Calculated properties

Calculations on Ge₂LaNi₂ (I4/mmm) (r2SCAN lattice parameters and atomic positions) with HSE06 + Boltzmann transport with a constant mean free path (remark: not checked against measurements) yield a three-axis-averaged transverse orbital Δρ/ρ(0) at Bℓ = 100 T nm (ℓ the mean free path) of 0.97 %, a three-axis-averaged transverse orbital Δρ/ρ(0) at Bℓ = 1000 T nm (ℓ the mean free path) of 19 %, an orbital contribution to the longitudinal magnetoresistance at Bλ = 100 T nm, averaged over x, y and z of 0.35 % and an orbital contribution to the longitudinal magnetoresistance at Bλ = 1000 T nm, averaged over x, y and z of 6.8 %.
With RPBE on r2SCAN+rVV10 geometries, we obtain for a zero-bias junction of w-Zn₀.₆₇Mg₀.₃₃O(0001) with N-terminated TaN(111) on both sides (8-cation-layer film, minority cations ordered in zigzag chains, NaCl-type TaN electrodes strained to the film's lattice, monodomain, sharp interfaces) (remark: the same calculation in HSE06 missed its lab check; an electrode reconstructed; sensitive to the k-mesh; carriers spilled into the film in r2SCAN+rVV10, so barriers and fields reflect a pinned band edge, not the interface) an electron Schottky barrier height with polarization pointing away from the interface of -0.62 eV, a Φn (P pointing toward the interface) of -0.09 eV, a hole SBH at the interface on the tail side of the polarization vector of 2.45 eV and a hole SBH at the interface on the head side of the polarization vector of 1.92 eV.
Calculations on a Si dangling bond (backed by one Ge, one O and one Si) near the interface of HfO2/SiO2 on Si0.75Ge0.25(001) strained to Si (0.6 Å into the Si0.75Ge0.25 from interface 1, the upper (001) face of Si0.75Ge0.25 against SiO2, total charge 0, reaction: Si• + H2S → Si-SH + H) with r²SCAN (remark: one path at one site in one model; the released atom ends up bonded, not free; more than one step, with one saddle converged; not checked against measurements) yield an activation barrier in the forward direction of 0.32 eV and an energy of the transition state relative to the final state of 0.32 eV.
Calculations on an In atom (bonded to 4 O; 3.58 Å from the defect) at an O vacancy holding one H (charge +1; as H on metal; the missing O was bonded to 1 In, 1 Ga and 2 Zn; nearest metals Zn at 2.1 Å, Ga at 2.1 Å, In at 2.1 Å, Zn at 2.3 Å and Zn at 3.3 Å) in glassy InGaZnO₄ with r²SCAN (remark: not checked against measurements; a learned potential made the glass; without the cell's charged background, about 0.2 eV higher per unit of positive charge; with the core hole its sign may differ) yield an In 1s binding energy shift without final-state effects, relative to the In average in the defect-free film of 0.54 eV and an initial-state In 1s core-level binding energy shift relative to the same atom in the defect-free structure of 0.04 eV.
Calculations on the Y_Al substitutional defect in an Mo(110)/amorphous Al₂O₃/Mo(110) metal-insulator-metal stack (2.7 Å from the outer electrode plane, interface 1, nearest neighbours 4 O, 8.9×10¹³ per cm²) with GGA-PBEsol (remark: one site in one model; includes a wider rearrangement of the stack; not checked against measurements) yield a formation energy at the electrode's Fermi level (against hcp Y and fcc Al) of -1.21 eV.
Calculations on the reaction Hf(NMe2)4 → Hf(NMe2)3* + NMe2* (Hf(NMe2)4 = tetrakis(dimethylamido)hafnium) at a full inhibitor layer of acetylacetone (enol) (bound by Hacac → C5H7O2* + ½ H2; 2.7 per nm²) on bare W(110) (1.48 nm² cell, gas at 10 Pa) with transition-state theory on r2SCAN+rVV10 (remark: not checked against measurements; an unconfirmed saddle; the inhibitors move aside, over an unknown barrier; with estimated vibrations) yield a log10 of the first-order pre-exponential factor for reaction of the adsorbed species in s⁻¹ at 250 °C of 8.2 and a log k (base 10, k in s⁻¹) for the surface reaction from the adsorbed state at 250 °C of -9.9.
Calculations on H₂O on pristine TiN(111) with an outermost Ti layer (not dissociated, surface concentration 1.08E14 cm-2) with r2SCAN+rVV10 (remark: this method missed its lab check; the slab's magnetism is unchecked; the slab's magnetism is probably much exaggerated; at best metastable, as a reacted form is lower in r2SCAN+rVV10) yield an adsorption energy E_ads (negative = exothermic) of -0.89 eV.
Calculations on one CO2 molecule on free-standing monolayer h-BN with a six-atom hole (one ring) whose 6 rim atoms each carry one H (chemisorbed) with r2SCAN+rVV10 (remark: bonds of the sheet break open; the molecule pulls one of the sheet's atoms from its place; one such state, which may not be the lowest) yield a centre-of-mass height above the mid-plane of the sheet of 1.63 Å, a lateral distance of the center of mass from the defect center of 1.06 Å, an acute angle between the molecule's axis and the sheet's normal of 59 degrees, a net molecular charge (Bader) of -0.94 e, a minimum distance between O of the molecule and B of the sheet of 1.42 Å and a minimum distance between C of the molecule and H of the sheet of 1.10 Å.
With r2SCAN+rVV10, we obtain for the band of the rock of SiH3 bonded to Ge (2 modes per cell) at the reacting site before the step SiH3* → SiH* + H2(g) (at two bonded surface atoms (Ge-SiH3 and Ge-H)) on otherwise H-covered Ge(110) (1.4 nm² cell) an intensity-weighted band centre (harmonic) of 496 cm-1 and a harmonic vibrational frequency upon H-to-D isotopic substitution of 370 cm-1.
With DLPNO-CCSD(T)/CBS//B3LYP-D4 plus ωB97M-V/SMD solvation, we obtain for Ge–H bond scission by HF₂⁻(aq) in the SiGe model cluster GeH(SiH₃)F–H (associative pathway, 3 additional explicit waters, etchant concentration 1 mol/L) (remark: this method missed its lab check; the change with temperature is unreliable; ωB97M-V's barriers for Ge and SiGe are far above those from measured etch rates) a decadic logarithm of the Eyring–Polanyi rate per bond in s⁻¹ at 80 °C with etchant at 1 mol dm⁻³ of -8.4.
Calculations on Si on C's site next to a vacancy of C in 4H-SiC (P63mc) (4H polytype, charge -1, spin 1/2, on the quasi-cubic site of C and the quasi-cubic site of C, about C1 symmetry, nucleus: Si with 4 C at 1.89 to 1.90 Å, 6.07 Å from the atom with the most spin) with r2SCAN on HSE06 geometries yield a spin density integrated over the atom's Voronoi cell of 0.021 electrons.
With HSE06 + Boltzmann transport with a constant mean free path, we obtain for IrSnZr (P6̄2c) (r2SCAN lattice parameters and atomic positions) (remark: the same calculation in r2SCAN missed its lab check; so anisotropic that a polycrystal's value can lie far from the mean) a low-field ordinary Hall constant at 295 K for a field applied along the a direction (positive if hole-like) of -9.56 ×10⁻¹⁰ m³/C, a weak-field ordinary Hall constant at 295 K for a c-axis field (positive if hole-like) of -27.1 ×10⁻¹⁰ m³/C and a directional mean of the ordinary Hall coefficient for ωcτ ≪ 1 at 295 K (RH < 0 for electrons) of -15.4 ×10⁻¹⁰ m³/C.
With HSE06 on r2SCAN geometries, we obtain for an H atom (of a hydroxyl; nearest O at 0.972 and 2.21 Å; its O has Ga at 1.94 Å (which has 4 O), Zn at 2.06 Å (4 O)) at interstitial H (charge +1; as a hydroxyl; nearest metals Ga at 2.4 Å, Zn at 2.7 Å, Zn at 2.8 Å, Zn at 2.9 Å and Ga at 3.0 Å) in amorphous In-Ga-Zn oxide (In:Ga:Zn = 3:1:1) (remark: such values missed their lab check, which had only other elements; a learned potential made the glass) a ²H quadrupole coupling constant C_Q of 0.282 MHz and an EFG tensor asymmetry of 0.04.
Calculations on vacancy-mediated molybdenum diffusion in Ru (P6₃/mmc) (replacing ruthenium, with a ruthenium-site vacancy as its partner) with r²SCAN yield a Bader charge on Mo at the saddle point of 0.84 e, a magnetic moment of Mo at the transition state of 0.0 μB, a relaxation volume ΔV_rel at the transition state of 0.1 Å3 and a shortest Mo-Ru interatomic distance at the saddle point of 2.63 Å.
Calculations on interstitial C (charge +2; 4.2 Å into the 4H-SiC from the interface at the Si face (0001) of 4H-SiC; nearest its centre are C at 0.0 Å, C at 1.2 Å and Si at 1.9 Å) in a stack of SiO₂ on the {0001} faces of 4H-SiC with PBEsol on HSE06 geometries (remark: atoms' shifts narrowly missed their lab check; one small model of the interface) yield an initial-state contribution to the defect-induced C 1s binding-energy shift ΔEB of an individual atom 2.8 Å from the defect center (algebraically lower of 2 distinct shifts at that distance) of 1.04 eV, an initial-state C 1s core-electron binding energy shift (ΔCEBE) induced by the defect on one atom lying 2.8 Å from its centre, the higher in value of 2 classes at that radius of 1.14 eV, a defect-induced C 1s BE shift in the initial-state approximation (one atom, 2.9 Å from the defect center) of 0.91 eV, a defect-induced C 1s BE shift in the initial-state approximation (one atom, 3.0 Å from the defect center) of 0.93 eV, a defect-induced C 1s BE shift in the initial-state approximation (one atom, 3.1 Å from the defect center) of 1.03 eV and an initial-state contribution to the defect-induced C 1s binding-energy shift ΔEB of an individual atom 3.2 Å from the defect center (algebraically lower of 2 distinct shifts at that distance) of 1.00 eV.
With ωB97M-V//PBE0-D3(BJ), we obtain for the gas-phase reaction RhCp(CO)(NCMe) → RhCp(CO) + MeCN (NCMe: acetonitrile) (remark: not checked against measurements; a ground state's spin is unsure) a bond dissociation energy at 298 K (as an enthalpy) of 122.0 kJ/mol, a ΔG_rxn at 298 K and 1 bar of 79 kJ/mol, a ΔG_rxn at 500 K and 1 bar of 48 kJ/mol and a ΔG_rxn at 700 K and 1 bar of 17 kJ/mol.